Computed values

Calculations on Rb2Al2Se3S (Pm, monoclinic) with DFT (r2SCAN) yield a mixing enthalpy with respect to Ama2 RbAlS2 and Ama2 RbAlSe2 of -2.115 meV per atom.